First-principles data

When RuTiHf$_2$N$_4$ [Pmmm] is calculated with SCAN, the N(E) within ~0.2 eV of E$_F$ is 0.462 states/eV per atom.
We ran optB88-vdW on PtNi2Al3 [Fmm2] (+2.4% uniaxial strain along [100]) and found that its N(E) within ~0.2 eV of E$_F$ is 0.390 states/eV per atom.
When B2 CdNd (ε$_{biax}$ = +2% in the (110) plane) is calculated with LAK, the N(E) within ~0.2 eV of E$_F$ is 2.673 states/eV per atom, the average v$_F$ is 1.598 10⁵ m/s, the spin polarization near the Fermi level is 75.30 %, the maximum local spin moment is 3.332 μB, the energy relative to the unstrained structure is -1.748 meV atom⁻¹ and the ⟨σ$_∥$⟩ (tension positive) is 1.452 GPa.
We ran WC on NbS [F-43m] and found that its N(E) within ~0.2 eV of E$_F$ is 1.222 states/eV per atom, its average v$_F$ is 3.937 10⁵ m/s and its relative energy E$_{rel}$ (reference: P-6m2 structure) is 705.5 meV atom⁻¹.
We ran GGA-PBEsol on In$_3$Au$_2$Pd [R3m] and found that its N(E) within ~0.2 eV of E$_F$ is 0.404 states/eV per atom.
We ran GGA-PBE on rock-salt ZrN [Fm-3m] (-2.4% uniaxial strain along [001], other dimensions held) and found that its N(E) within ~0.2 eV of E$_F$ is 0.324 states/eV per atom, its average v$_F$ is 10.26 10⁵ m/s, its energy relative to the unstrained structure is 12.75 meV atom⁻¹ and its stress along the uniaxial loading direction (positive for tension) is -14.34 GPa.
When AgScC$_2$ [P4/nmm] (pressure: 2 GPa) is calculated with DFT-LDA, the N(E) within ~0.2 eV of E$_F$ is 0.208 states/eV per atom.
When NbTaTiN$_3$ [P3m1] (pressure: 5 GPa) is calculated with GGA-PBEsol, the N(E) within ~0.2 eV of E$_F$ is 0.405 states/eV per atom.
We ran GGA-PBEsol on Sn2PbSi5 [Pm] (+3.6% biaxial strain in the (001) plane, other dimensions held) and found that its N(E) within ~0.2 eV of E$_F$ is 0.046 states/eV per atom.
We ran GGA-PBE on NiPt3GeSi3 [Pm] (-3.6% biaxial strain in the (010) plane) and found that its N(E) within ~0.2 eV of E$_F$ is 0.292 states/eV per atom, its energy relative to the unstrained structure is 29.82 meV atom⁻¹ and its ⟨σ$_∥$⟩ (tension positive) is -9.147 GPa.
We ran GGA-PBE on SnTaBa$_2$O$_6$ [P4/mmm] (pressure: 2.5 GPa) and found that its N(E) within ~0.2 eV of E$_F$ is 0.098 states/eV per atom.
When AlGa$_2$P$_3$ [P-3m1] (same cell size and shape as In$_2$AlP$_3$) is calculated with DFT-LDA, the N(E) within ~0.2 eV of E$_F$ is 0.557 states/eV per atom.